Calculated properties

[r²SCAN+rVV10] amorphous SiO₂ surface bearing 4.1 OH groups per nm², reaction O-H* + MoO2Cl2 → O-MoO2Cl* + HCl at a full inhibitor layer of bis(dimethylamino)dimethylsilane (bound by SiMe2(NMe2)2 + H* → SiC4H12N* + C2H7N; 2.1 per nm²), 1.45 nm² surface unit cell (remark: one patch of a glass that a learned potential made; the slab has a lower form): r‡(H–Cl) for the reacting atoms = 1.44 Å, r‡(Mo–O) for the reacting atoms = 2.03 Å, r‡(O–H) for the reacting atoms = 1.34 Å, r‡(Mo–Cl) for the reacting atoms = 2.92 Å
[r²SCAN+rVV10] amorphous Al₂O₃ surface bearing 7.2 OH groups per nm², reaction O-H* + MoCl5 → O-MoCl4* + HCl at a full inhibitor layer of butanoic acid (bound by nPrCOOH + OH* → C4H7O2* + H2O; 4.5 per nm²), less one molecule per cell,, 1.11 nm² surface unit cell (remark: an unconfirmed saddle; one patch of a glass that a learned potential made; the reference layer relaxed to a lower form; the slab has a lower form): r‡(H–Cl) for the reacting atoms = 1.54 Å, r‡(Mo–O) for the reacting atoms = 1.82 Å, r‡(O–H) for the reacting atoms = 1.25 Å, r‡(Mo–Cl) for the reacting atoms = 2.64 Å
[r²SCAN+rVV10] amorphous HfO₂ surface bearing 6.7 OH groups per nm², reaction O-H* + MoO2Cl2 → O-MoO2Cl* + HCl at a full inhibitor layer of 3-hexyne (bound by hexyne + H* → C6H11*; 2.5 per nm²), 1.19 nm² surface unit cell (remark: an unconfirmed saddle; one patch of a glass that a learned potential made): r‡(H–Cl) for the reacting atoms = 1.48 Å, r‡(Mo–O) for the reacting atoms = 1.84 Å, r‡(O–H) for the reacting atoms = 1.30 Å, r‡(Mo–Cl) for the reacting atoms = 2.95 Å
[r²SCAN+rVV10] β-Si₃N₄(0001) surface terminated with 6.0 OH nm⁻² and 6.0 NH nm⁻², reaction O-H* + MoO2Cl2 → O-MoO2Cl* + HCl at a full inhibitor layer of bis(dimethylamino)dimethylsilane (bound by SiMe2(NMe2)2 + H* → SiC4H12N* + C2H7N; 2.0 per nm²), less one molecule per cell,, 1.50 nm² surface unit cell (remark: the slab has a lower form): r‡(H–Cl) for the reacting atoms = 1.51 Å, r‡(Mo–O) for the reacting atoms = 1.96 Å, r‡(O–H) for the reacting atoms = 1.25 Å, r‡(Mo–Cl) for the reacting atoms = 2.88 Å
[r²SCAN+rVV10] amorphous Ta₂O₅ surface bearing 4.7 OH groups per nm², reaction O-H* + MoO2Cl2 → O-MoO2Cl* + HCl at a full inhibitor layer of trimethoxy(propyl)silane (bound by Si(nPr)(OMe)3 + H* → SiC5H13O2* + CH4O; 1.6 per nm²), less one molecule per cell,, 1.27 nm² surface unit cell (remark: an unconfirmed saddle; one patch of a glass that a learned potential made; the slab has a lower form): r‡(H–Cl) for the reacting atoms = 1.30 Å, r‡(Mo–O) for the reacting atoms = 1.93 Å, r‡(O–H) for the reacting atoms = 2.80 Å, r‡(Mo–Cl) for the reacting atoms = 3.95 Å